ωB97X-D3(BJ) gives the transition state of the gas-phase oxidative addition Rh(hfac)(CO)2 + SiH4 → RhH(SiH3)(hfac)(CO)2 (singlet path; hfac: hexafluoroacetylacetonate) a Si-H distance (breaking bond) of 1.59 Å, a Si-H Mayer bond order (breaking bond) of 0.61, a Rh-Si distance (forming bond) of 2.59 Å, a Rh-Si Mayer bond order (forming bond) of 0.47, a Rh-H distance (forming bond) of 1.80 Å and a Rh-H Mayer bond order (forming bond) of 0.36.
ωB97X-D3(BJ) gives gaseous SiH(NH2)⁻ (doublet, anion of: amidohydridosilicon) (remark: more diffuse functions might bind the anion more; the ion is at best metastable) a Si-H distance (center to ligand) of 1.547 Å, a Si-N distance of 1.822 Å and a H-Si-N angle of 94 degrees.
B3LYP-D4/C-PCM predicts that water-solvated SiHF2-H (before any attack on the bond shown by the dash) has a Si-H distance (bond to the leaving group) of 1.468 Å.
B3LYP-D4/C-PCM predicts that the transition state in the aqueous oxidation of the Si-H bond of Si(BH3⁻)(SiH3)(OH)-H (a cluster model of silicon with boron) by peracetic acid (3 further explicit waters, etchant at 1 mol/L, one-step oxidation; at this point: Si-O forms, H-O forms, Si-H breaks and O-O breaks) has a Si-H distance (bond to the leaving group) of 1.577 Å, a magnitude of the imaginary frequency of 727 cm-1, a Si-O distance (forming bond) of 3.007 Å and an angle between the forming bond and the bond to the leaving group of 17 degrees.
ωB97X-D3(BJ) gives the gas-phase reaction of Co(CO)2(NO) with SiH2Cl2 giving the oxidative-addition product CoH(SiHCl2)(CO)2(NO) (remark: spin-contaminated; the bond is only partly broken in the product) a Si-H distance (broken bond, in the product) of 1.70 Å, a Si-H Mayer bond order (broken bond, in the product) of 0.47, a Co-Si distance (new bond in the product) of 2.29 Å, a Co-Si Mayer bond order (new bond in the product) of 0.65, a Co-H distance (new bond in the product) of 1.55 Å and a Co-H Mayer bond order (new bond in the product) of 0.46.
B3LYP-D4/C-PCM gives the second transition state in the aqueous oxidation of the Si-H bond of Si(GeH3)3-H (a cluster model of SiGe) by HO2⁻ (3 further explicit waters, etchant at 1 mol/L, multistep oxidation; at this point: H-O forms, Si-H breaks and O-O breaks) a Si-H distance (bond to the leaving group) of 1.583 Å and a magnitude of the imaginary frequency of 682 cm-1.
ωB97X-D3(BJ) gives gaseous SiH2(NiPr2) (name: (diisopropylamido)dihydridosilicon) a Si-H distance (center to ligand) of 1.496 Å, a Si-N distance of 1.722 Å, a H-Si-H angle of 110 degrees, a smallest H-Si-N angle of 107 degrees and a largest H-Si-N angle of 109 degrees.
ωB97X-D3(BJ) gives gas-phase ligand exchange between SiH3N(CH3)2 and Al(CH3)2Cl to form SiH2ClN(CH3)2 and AlH(CH3)2 a Si-H distance (reacting bond in the first reactant) of 1.49 Å, a Si-H Mayer bond order (reacting bond in the first reactant) of 0.95, a Hirshfeld charge on the Si in the first reactant of 0.34 e, a Al-Cl distance (reacting bond in the second reactant) of 2.11 Å, a Al-Cl Mayer bond order (reacting bond in the second reactant) of 1.14 and a Hirshfeld charge on the Al in the second reactant of 0.58 e.
PBE0-D3(BJ) gives gaseous SiH3(CF3) a Si-H distance (centre to ligand) of 1.479 Å, a Si-C distance (centre to ligand) of 1.933 Å, an intrinsic atomic orbital charge on the central Si of 0.59 e and a Bader charge on the central Si of 2.71 e.
ωB97X-D3(BJ) predicts that the gas-phase reaction between SiH3N(CH3)2 and atomic Cl yielding SiH2N(CH3)2 and HCl by abstraction has a Si-H distance (reacting bond in the first reactant) of 1.49 Å, a Si-H Mayer bond order (reacting bond in the first reactant) of 0.95 and a Hirshfeld charge on the Si in the first reactant of 0.34 e.
ωB97X-D3(BJ) gives the gas-phase oxidative addition IrH(CO)3 + SiH4 → IrH2(SiH3)(CO)3 a Si-H distance (broken bond, in the product) of 2.61 Å, a Si-H Mayer bond order (broken bond, in the product) of 0.11, a Ir-Si distance (new bond in the product) of 2.41 Å, a Ir-Si Mayer bond order (new bond in the product) of 0.73, a Ir-H distance (new bond in the product) of 1.62 Å and a Ir-H Mayer bond order (new bond in the product) of 0.75.
B3LYP-D4/C-PCM gives the intermediate in the aqueous oxidation of the Si-H bond of Si(GeH3)3-H (a cluster model of SiGe) by H2O2 (3 further explicit waters, etchant at 1 mol/L, multistep oxidation; at this point: adduct) a Si-H distance (bond to the leaving group) of 1.495 Å, a Si-O distance (new bond) of 1.961 Å and an angle between the new bond and the bond to the leaving group of 86 degrees.
ωB97X-D3(BJ) gives the transition state of the gas-phase insertion SiH(N(CH3)2)3 + SiH2 → CH3N(CH3)Si(N(CH3)2)(SiH3)N(CH3)CH3 (singlet path) a Si-H distance (breaking bond) of 1.68 Å, a Si-H Mayer bond order (breaking bond) of 0.42, a Si-Si distance (forming bond) of 2.52 Å, a Si-Si Mayer bond order (forming bond) of 0.63, a Si-H distance (forming bond) of 1.64 Å and a Si-H Mayer bond order (forming bond) of 0.50.
ωB97X-D3(BJ) predicts that gaseous SiHFI2⁺ (doublet, cation of: fluorodiiodosilane) has a Si-H distance of 1.461 Å, a Si-F distance of 1.564 Å, a Si-I distance (center to ligand) of 2.423 Å, a F-Si-H angle of 114 degrees, a smallest F-Si-I angle of 112 degrees and a largest F-Si-I angle of 113 degrees.
ωB97X-D3(BJ) gives gaseous SiH2Ph⁻ (singlet, anion of: dihydrido(phenyl)silicon) a Si-H distance (center to ligand) of 1.535 Å, a Si-C distance (center to ligand) of 1.931 Å, a C-Si-H angle of 97 degrees and a H-Si-H angle of 96 degrees.
ωB97X-D3(BJ) gives the transition state of the gas-phase insertion SiH2Cl2 + SiF2 → SiHCl2SiHF2 (singlet path) a Si-H distance (breaking bond) of 1.69 Å, a Si-H Mayer bond order (breaking bond) of 0.49, a Si-Si distance (forming bond) of 2.33 Å, a Si-Si Mayer bond order (forming bond) of 0.87, a Si-H distance (forming bond) of 1.84 Å and a Si-H Mayer bond order (forming bond) of 0.43.
B3LYP-D4/C-PCM gives the transition state in the aqueous cleavage of the Si-H bond of Si(OSiH3)3-H (a cluster model of silicon's native oxide) by HCl (3 further explicit waters, etchant at 1 mol/L, its parts already together, direct path with no adduct; at this point: Si-Cl forms, Si-H breaks and 2 H transfers) a Si-H distance (bond to the leaving group) of 1.686 Å, a magnitude of the imaginary frequency of 633 cm-1, a Si-Cl distance (forming bond) of 2.290 Å and an angle between the forming bond and the bond to the leaving group of 175 degrees.
ωB97X-D3(BJ) predicts that gaseous SiHCl2Br⁺ (doublet, cation of: bromodichlorosilane) has a Si-H distance of 1.459 Å, a shortest Si-Cl distance (center to ligand) of 1.967 Å, a longest Si-Cl distance (center to ligand) of 2.047 Å, a Si-Br distance of 2.286 Å, a smallest Br-Si-Cl angle of 81 degrees and a largest Br-Si-Cl angle of 112 degrees.
ωB97X-D3(BJ) gives gas-phase ligand exchange between SiHCl3 and AlH3 to form SiH2Cl2 and AlH2Cl a Si-H distance (new bond in the first product) of 1.47 Å, a Si-H Mayer bond order (new bond in the first product) of 0.94, a Hirshfeld charge on the Si in the first product of 0.35 e, a Al-Cl distance (new bond in the second product) of 2.10 Å, a Al-Cl Mayer bond order (new bond in the second product) of 1.18 and a Hirshfeld charge on the Al in the second product of 0.52 e.
B3LYP-D4/C-PCM predicts that the first transition state in the aqueous cleavage of the Si-H bond of SiH2(SiH3)-H (a cluster model of silicon) by OH⁻ (3 further explicit waters, etchant at 1 mol/L, associative path; at this point: Si-O forms) has a Si-H distance (bond to the leaving group) of 1.484 Å, a magnitude of the imaginary frequency of 105 cm-1, a Si-O distance (forming bond) of 2.349 Å and an angle between the forming bond and the bond to the leaving group of 78 degrees.
B3LYP-D4/C-PCM gives the intermediate in the aqueous cleavage of the Si-H bond of Si(OSiH3)3-H (a cluster model of silicon's native oxide) by HF2⁻ with NH4⁺ (3 further explicit waters, etchant at 1 mol/L, its parts already together, associative path; at this point: adduct) a Si-H distance (bond to the leaving group) of 1.472 Å, a Si-F distance (new bond) of 1.856 Å and an angle between the new bond and the bond to the leaving group of 84 degrees.
B3LYP-D4/C-PCM gives the intermediate in the aqueous cleavage of the Si-H bond of SiH(SiH3)2-H (a cluster model of silicon) by HF2⁻ (2 further explicit waters, etchant at 1 mol/L, associative path; at this point: adduct) a Si-H distance (bond to the leaving group) of 1.566 Å, a Si-F distance (new bond) of 1.954 Å and an angle between the new bond and the bond to the leaving group of 178 degrees.
B3LYP-D4/C-PCM gives the transition state in the aqueous oxidation of the Si-H bond of SiH(SiH3)2-H (a cluster model of silicon) by H2O2 with HF (3 further explicit waters, etchant at 1 mol/L, its parts already together, one-step oxidation; at this point: Si-O forms, H-O forms, Si-H breaks, O-O breaks and 2 H transfers) a Si-H distance (bond to the leaving group) of 1.602 Å, a magnitude of the imaginary frequency of 841 cm-1, a Si-O distance (forming bond) of 2.887 Å and an angle between the forming bond and the bond to the leaving group of 10 degrees.
B3LYP-D4/C-PCM gives the second transition state in the aqueous cleavage of the Si-H bond of SiH2(SiH3)-H (a cluster model of silicon) by F⁻ (3 further explicit waters, etchant at 1 mol/L, associative path; at this point: Si-H breaks and H transfer) a Si-H distance (bond to the leaving group) of 2.054 Å and a magnitude of the imaginary frequency of 467 cm-1.
ωB97X-D3(BJ) predicts that gaseous SiH2(PH3)⁻ (doublet, anion of: dihydrido(phosphine)silicon) has a Si-H distance (center to ligand) of 1.538 Å, a Si-P distance of 2.680 Å, a H-Si-H angle of 94 degrees, a smallest H-Si-P angle of 92 degrees and a largest H-Si-P angle of 93 degrees.
B3LYP-D4/C-PCM gives the third transition state in the aqueous cleavage of the Si-H bond of SiH2(SiH3)-H (a cluster model of silicon) by OH⁻ (3 further explicit waters, etchant at 1 mol/L, associative path; at this point: H transfer) a Si-H distance (bond to the leaving group) of 3.343 Å and a magnitude of the imaginary frequency of 883 cm-1.
ωB97X-D3(BJ) predicts that the gas-phase silylation TS for SiH3N(CH3)2 + Si2H6 → CH3N(CH3)SiH2SiH3 + SiH4 (singlet path) has a Si-H distance (forming bond) of 1.72 Å and a Si-H Mayer bond order (forming bond) of 0.38.
B3LYP-D4/C-PCM predicts that the second transition state in the aqueous oxidation of the Si-H bond of Si(NH2)3-H (a cluster model of hydrogen-rich nitride or polysilazane) by peracetic acid (3 further explicit waters, etchant at 1 mol/L, multistep oxidation; at this point: H-O forms, Si-H breaks and O-O breaks) has a Si-H distance (bond to the leaving group) of 1.588 Å and a magnitude of the imaginary frequency of 619 cm-1.
B3LYP-D4/C-PCM gives the first transition state in the aqueous cleavage of the Si-H bond of Si(OSiH3)2(SiH3)-H (a cluster model of silicon's native oxide) by water (3 further explicit waters, in pure water, associative path; at this point: Si-O forms and 2 H transfers) a Si-H distance (bond to the leaving group) of 1.485 Å, a magnitude of the imaginary frequency of 413 cm-1, a Si-O distance (forming bond) of 1.838 Å and an angle between the forming bond and the bond to the leaving group of 85 degrees.
B3LYP-D4/C-PCM predicts that the second intermediate in the aqueous cleavage of the Si-H bond of SiH(GeH3)2-H (a cluster model of SiGe) by OH⁻ (3 further explicit waters, etchant at 1 mol/L, associative path; at this point: with the bond broken and a new group on the center) has a Si-H distance (bond to the leaving group) of 3.480 Å, a Si-O distance (new bond) of 1.649 Å and an angle between the new bond and the bond to the leaving group of 36 degrees.
B3LYP-D4/C-PCM predicts that the first transition state in the aqueous cleavage of the Si-H bond of Si(SiH3)F2-H (a cluster model of silicon) by water (3 further explicit waters, in pure water, associative path; at this point: Si-O forms and 2 H transfers) has a Si-H distance (bond to the leaving group) of 1.486 Å, a magnitude of the imaginary frequency of 549 cm-1, a Si-O distance (forming bond) of 1.821 Å and an angle between the forming bond and the bond to the leaving group of 92 degrees.
B3LYP-D4/C-PCM gives the third intermediate in the aqueous oxidation of the Si-H bond of Si(NH2)3-H (a cluster model of hydrogen-rich nitride or polysilazane) by H2O2 (3 further explicit waters, etchant at 1 mol/L, multistep oxidation; at this point: adduct) a Si-H distance (bond to the leaving group) of 1.503 Å.